[transition-state theory on r²SCAN+rVV10 with PBEsol's prefactor] isolated Cu adatom on Ru(0001) covered with 0.25 ML of N (remark: not checked against measurements; the slab's magnetism may be an artefact; the added element's arrangement is assumed): k_hop per path along the easiest direction (T = 25 °C) = 5.3e+09 s⁻¹, k_hop per path along the easiest direction (T = 100 °C) = 1.7e+10 s⁻¹, k_hop per path along the easiest direction (T = 250 °C) = 6.8e+10 s⁻¹